Computed values

r2SCAN predicts that V_O near the interface of an amorphous Al2O3 layer on bixbyite In2O3(001) (in the bixbyite In2O3 region, d = 4.7 Å from interface 1) (remark: one site in one model; shallow levels aren't counted) has a thermodynamically stable charge state for all Fermi levels in the gap of bixbyite In2O3 of 2 e.